Ba2S4Ti (space group No. 62)
functional: r2SCAN+rVV10
conduction-band density-of-states effective mass: 1.2 m₀
conduction band effective density of states Nc at 300 K: 3.1e+19 per cm³
energy separation between the two lowest conduction bands: 0.09 eV
effective mass of holes: 1.2 m₀
mh* (DOS): 1.4 m₀
effective valence band density of states (300 K): 4.4e+19 per cm³

Ba2LaAuO6 (space group Fm-3m)
functional: r²SCAN
conduction-band density-of-states effective mass: 3.6 m₀
conduction band effective density of states Nc at 300 K: 1.7e+20 per cm³
energy separation between the two lowest conduction bands: 0.00 eV
effective mass of holes: 4.5 m₀
mh* (DOS): 13 m₀
effective valence band density of states (300 K): 1.2e+21 per cm³

H2PoRa2 (space group No. 139)
functional: r2SCAN+rVV10
conduction-band density-of-states effective mass: 0.43 m₀
conduction band effective density of states Nc at 300 K: 7.1e+18 per cm³
energy separation between the two lowest conduction bands: 1.49 eV
effective mass of holes: 1.4 m₀
mh* (DOS): 11 m₀
effective valence band density of states (300 K): 9.1e+20 per cm³

K2Zn(SO4)2·6H2O (space group P21/c)
functional: r²SCAN
conduction-band density-of-states effective mass: 0.53 m₀
conduction band effective density of states Nc at 300 K: 9.7e+18 per cm³
energy separation between the two lowest conduction bands: 0.91 eV
effective mass of holes: 18 m₀
mh* (DOS): 15 m₀
effective valence band density of states (300 K): 1.5e+21 per cm³

AgPd2S3 (space group P-3m1)
functional: r²SCAN
conduction-band density-of-states effective mass: 0.86 m₀
conduction band effective density of states Nc at 300 K: 2e+19 per cm³
energy separation between the two lowest conduction bands: 1.18 eV
effective mass of holes: 0.77 m₀
mh* (DOS): 1.9 m₀
effective valence band density of states (300 K): 6.5e+19 per cm³

Ni3O6Pd (space group No. 146)
functional: r2SCAN+U
conduction-band density-of-states effective mass: 4.4 m₀
conduction band effective density of states Nc at 300 K: 2.3e+20 per cm³
energy offset of the next same-spin conduction band: 0.22 eV
exchange splitting between the conduction band minima of the two spin channels: 1.10 eV
effective mass of holes: 1.5 m₀
mh* (DOS): 2.9 m₀

C20H18CoN6O10 (space group P-1)
functional: r2SCAN+rVV10
conduction-band density-of-states effective mass: 7.2 m₀
conduction band effective density of states Nc at 300 K: 4.8e+20 per cm³
energy offset of the next same-spin conduction band: 0.00 eV
exchange splitting between the conduction band minima of the two spin channels: 0.00 eV
effective mass of holes: 36 m₀
mh* (DOS): 8.8 m₀

Bi2GeO5 (space group No. 15)
functional: r²SCAN
conduction-band density-of-states effective mass: 1.2 m₀
conduction band effective density of states Nc at 300 K: 3.4e+19 per cm³
energy separation between the two lowest conduction bands: 0.30 eV
effective mass of holes: 6.7 m₀
mh* (DOS): 13 m₀
effective valence band density of states (300 K): 1.1e+21 per cm³

C16H16N6 (space group P21/c)
functional: r2SCAN+rVV10
conduction-band density-of-states effective mass: 4.2 m₀
conduction band effective density of states Nc at 300 K: 2.1e+20 per cm³
energy separation between the two lowest conduction bands: 0.00 eV
effective mass of holes: 4.0 m₀
mh* (DOS): 7.4 m₀
effective valence band density of states (300 K): 5e+20 per cm³

Cl6CuLi2Pd (space group No. 1)
functional: r²SCAN
conduction-band density-of-states effective mass: 5.9 m₀
conduction band effective density of states Nc at 300 K: 3.6e+20 per cm³
energy offset of the next same-spin conduction band: 0.90 eV
effective mass of holes: 3.1 m₀
mh* (DOS): 4.2 m₀
effective valence band density of states (300 K): 2.2e+20 per cm³

GeTe (space group No. 59)
functional: r2SCAN+rVV10
conduction-band density-of-states effective mass: 0.66 m₀
conduction band effective density of states Nc at 300 K: 1.3e+19 per cm³
energy separation between the two lowest conduction bands: 0.00 eV
effective mass of holes: 0.063 m₀
mh* (DOS): 0.14 m₀
effective valence band density of states (300 K): 1.3e+18 per cm³
experiment: GeTe (R3m): hole mass 0.3 m_e (2e+20 carriers per cm³, density-of-states)

La4Co3CrO12 (space group P-1)
functional: r2SCAN+U
conduction-band density-of-states effective mass: 1.1 m₀
conduction band effective density of states Nc at 300 K: 3e+19 per cm³
energy offset of the next same-spin conduction band: 0.08 eV
exchange splitting between the conduction band minima of the two spin channels: 0.05 eV
effective mass of holes: 4.3 m₀
mh* (DOS): 3.5 m₀

Cs2CuF8 (space group No. 12)
functional: r²SCAN
conduction-band density-of-states effective mass: 4.7 m₀
conduction band effective density of states Nc at 300 K: 2.5e+20 per cm³
energy offset of the next same-spin conduction band: 2.13 eV
exchange splitting between the conduction band minima of the two spin channels: 0.52 eV
effective mass of holes: 28 m₀
mh* (DOS): 15 m₀

Ge2O7SrZr (space group No. 5)
functional: r²SCAN
conduction-band density-of-states effective mass: 0.50 m₀
conduction band effective density of states Nc at 300 K: 8.9e+18 per cm³
energy separation between the two lowest conduction bands: 0.75 eV
effective mass of holes: 3.4 m₀
mh* (DOS): 4.5 m₀
effective valence band density of states (300 K): 2.4e+20 per cm³

Cr2LiO8Pa (space group No. 119)
functional: r²SCAN
conduction-band density-of-states effective mass: 16 m₀
conduction band effective density of states Nc at 300 K: 1.6e+21 per cm³
energy offset of the next same-spin conduction band: 0.00 eV
effective mass of holes: 8.8 m₀
mh* (DOS): 6.2 m₀
effective valence band density of states (300 K): 3.9e+20 per cm³

skutterudite Ir2Se3Sn3 (space group No. 148)
functional: r²SCAN
conduction-band density-of-states effective mass: 0.69 m₀
conduction band effective density of states Nc at 300 K: 1.4e+19 per cm³
energy separation between the two lowest conduction bands: 0.00 eV
effective mass of holes: 0.15 m₀
mh* (DOS): 0.14 m₀
effective valence band density of states (300 K): 1.3e+18 per cm³